Simulation summary

Task: estimate the r2SCAN result for an O atom (bonded to 1 In and 2 Ga; 3.20 Å from the defect) at an O vacancy (charge +2; the missing O was bonded to 3 Ga; nearest metals Ga at 1.6 Å, Ga at 2.0 Å, Ga at 2.1 Å, In at 2.9 Å and Ga at 3.6 Å) in amorphous In-Ga oxide (In:Ga = 1:5) (remark: such values missed their lab check; a learned potential made the glass).
Answer: C_Q (e²qQ/h) of ¹⁷O 4.96 MHz and quadrupolar asymmetry parameter η_Q 0.29

Q: What does r2SCAN give for an O atom (bonded to 1 In and 2 Ga at 1.86 to 2.32 Å) in non-crystalline In-Ga oxide of metal composition In:Ga = 1:2 (defect-free, quenched sample 7) (remark: such values missed their lab check; a learned potential made the glass; the sign means little, as η is near 1)?
A: The C_Q (e²qQ/h) of ¹⁷O is -4.12 MHz and the quadrupolar asymmetry parameter η_Q is 0.93.

Q: What does LAK on r2SCAN geometries give for an O atom (bonded to 3 Ga; 2.34 Å from the defect) at an O vacancy holding one H (charge -1; as H on metal; the missing O was bonded to 2 Ga and 2 Zn; nearest metals Zn at 1.6 Å, Ga at 1.8 Å, Ga at 2.1 Å, Zn at 2.2 Å and Ga at 3.2 Å) in amorphous Ga-Zn oxide (Ga:Zn = 5:1) (remark: such values missed their lab check; a learned potential made the glass; metals trap two of the electrons)?
A: The C_Q (e²qQ/h) of ¹⁷O is -5.39 MHz.

Q: What does r2SCAN give for an O atom (bonded to 3 In; 3.59 Å from the defect) at an O vacancy (charge 0; the missing O was bonded to 1 In and 2 Ga; nearest metals Ga at 1.5 Å, In at 2.1 Å, Ga at 2.1 Å, In at 3.0 Å and In at 3.5 Å) in non-crystalline In-Ga oxide of metal composition In:Ga = 2:1 (remark: such values missed their lab check; a learned potential made the glass)?
A: The C_Q (e²qQ/h) of ¹⁷O is 5.76 MHz and the quadrupolar asymmetry parameter η_Q is 0.27.

Q: What does HSE06 on r2SCAN geometries give for an O atom (bonded to 2 In and 2 Ga at 1.89 to 2.47 Å) in amorphous In-Ga-Zn oxide (In:Ga:Zn = 1:4:1) (defect-free, quenched sample 4) (remark: such values missed their lab check; a learned potential made the glass)?
A: The C_Q (e²qQ/h) of ¹⁷O is 1.87 MHz.